First-principles data

Formula  Space group  Theory  Result
tetragonal Na₂BaSnTe₄  I4̄2m  r2SCAN+rVV10  elastic modulus c11 45.2 GPa; elastic modulus c12 18.2 GPa; elastic modulus c13 15.3 GPa; elastic modulus c33 45.5 GPa; elastic modulus c44 12.0 GPa; elastic modulus c66 1.4 GPa
orthorhombic Cu₂GaAl₂  Pmmn  r2SCAN  elastic modulus c11 207 GPa; elastic modulus c12 31.3 GPa; elastic modulus c13 89.3 GPa; elastic modulus c22 212 GPa; elastic modulus c23 77.3 GPa; elastic modulus c33 196 GPa
monoclinic Cu₂GaS₃  Cc  r2SCAN  elastic modulus c11 139 GPa; elastic modulus c12 63.0 GPa; elastic modulus c13 56.4 GPa; elastic modulus c22 139 GPa; elastic modulus c23 55.7 GPa; elastic modulus c33 146 GPa
orthorhombic ScZrAu₆  Pmm2  r2SCAN  elastic modulus c11 235 GPa; elastic modulus c12 104 GPa; elastic modulus c13 99.6 GPa; elastic modulus c22 185 GPa; elastic modulus c23 131 GPa; elastic modulus c33 242 GPa
triclinic (NH₄)₂(N₂H₆)(SO₄)₂  P1̄  r2SCAN+rVV10  elastic modulus c45 -1.3 GPa; elastic modulus c46 -3.1 GPa; elastic modulus c56 -4.7 GPa
TiPd3Zn  C2/c  r2SCAN  elastic modulus c11 271 GPa; elastic modulus c12 144 GPa; elastic modulus c13 108 GPa; elastic modulus c22 237 GPa; elastic modulus c23 130 GPa; elastic modulus c33 281 GPa
C9H10Cl2CuN2  P-1  r2SCAN+rVV10  elastic modulus c11 24.0 GPa; elastic modulus c12 8.1 GPa; elastic modulus c13 9.7 GPa; elastic modulus c22 19.9 GPa; elastic modulus c23 6.5 GPa; elastic modulus c33 27.4 GPa
C3H6KNO5  P21/c  r2SCAN+rVV10  elastic modulus c44 13.2 GPa; elastic modulus c55 11.0 GPa; elastic modulus c66 10.9 GPa; elastic modulus c15 2.2 GPa; elastic modulus c25 -1.7 GPa; elastic modulus c35 2.7 GPa
Zr2Co2Ge2C  C2/m  r2SCAN  elastic modulus c11 288 GPa; elastic modulus c12 105 GPa; elastic modulus c13 72.5 GPa; elastic modulus c22 285 GPa; elastic modulus c23 158 GPa; elastic modulus c33 269 GPa
monoclinic RbAgSb₂S₄  C2/c  r2SCAN+rVV10  elastic modulus c11 26.8 GPa; elastic modulus c12 17.8 GPa; elastic modulus c13 17.3 GPa; elastic modulus c22 36.9 GPa; elastic modulus c23 15.8 GPa; elastic modulus c33 36.8 GPa
orthorhombic YMo₂SiC  Cmcm  r2SCAN  elastic modulus c11 188 GPa; elastic modulus c12 164 GPa; elastic modulus c13 121 GPa; elastic modulus c22 324 GPa; elastic modulus c23 140 GPa; elastic modulus c33 299 GPa
tetragonal Sr₂MgPd₃Al₄  P4̄m2  r2SCAN  elastic modulus c11 79.9 GPa; elastic modulus c12 61.7 GPa; elastic modulus c13 69.1 GPa; elastic modulus c33 92.7 GPa; elastic modulus c44 32.6 GPa; elastic modulus c66 25.9 GPa
orthorhombic Ti₂CuB₂  Cmmm  r2SCAN  elastic modulus c44 162 GPa; elastic modulus c55 217 GPa; elastic modulus c66 134 GPa
BaMgCoF6  C2/c  r2SCAN+U  elastic modulus c11 102 GPa; elastic modulus c12 57.0 GPa; elastic modulus c13 49.4 GPa; elastic modulus c22 104 GPa; elastic modulus c23 49.6 GPa; elastic modulus c33 83.9 GPa
orthorhombic ordered AgIn₀.₅Al₀.₅  Pmm2  r2SCAN  elastic modulus c11 86.1 GPa; elastic modulus c12 74.7 GPa; elastic modulus c13 63.5 GPa; elastic modulus c22 105 GPa; elastic modulus c23 72.2 GPa; elastic modulus c33 162 GPa
WO2(SeO3)  Cc  r2SCAN  elastic modulus c44 43.6 GPa; elastic modulus c55 48.3 GPa; elastic modulus c66 20.8 GPa; elastic modulus c15 10.9 GPa; elastic modulus c25 -9.4 GPa; elastic modulus c35 -34.6 GPa
Na2ZnSi2O6  C2/c  r2SCAN  elastic modulus c44 24.5 GPa; elastic modulus c55 48.8 GPa; elastic modulus c66 37.4 GPa; elastic modulus c15 13.1 GPa; elastic modulus c25 22.0 GPa; elastic modulus c35 7.0 GPa
orthorhombic Pd₄Te  Fdd2  r2SCAN  elastic modulus c44 21.5 GPa; elastic modulus c55 21.3 GPa; elastic modulus c66 23.7 GPa
monoclinic SrCaAg  C2/m  r2SCAN  elastic modulus c46 -0.7 GPa
MnGeSe3  P21/m  r2SCAN+rVV10  elastic modulus c11 109 GPa; elastic modulus c12 27.1 GPa; elastic modulus c13 16.3 GPa; elastic modulus c22 112 GPa; elastic modulus c23 16.9 GPa; elastic modulus c33 43.6 GPa
TiMoSb4  Cm  r2SCAN  elastic modulus c46 5.9 GPa
tetragonal V₅Ru₄Pt  P4/mmm  r2SCAN  elastic modulus c11 348 GPa; elastic modulus c12 127 GPa; elastic modulus c13 185 GPa; elastic modulus c33 334 GPa; elastic modulus c44 97.1 GPa; elastic modulus c66 90.5 GPa
orthorhombic Cs₂Ni₃Se₄  Fmmm  r2SCAN+rVV10  elastic modulus c44 8.4 GPa; elastic modulus c55 10.2 GPa; elastic modulus c66 19.1 GPa
triclinic Ag₃(NO₃)₂(SCN)  P1̄  r2SCAN  elastic modulus c45 -1.1 GPa; elastic modulus c46 0.9 GPa; elastic modulus c56 1.2 GPa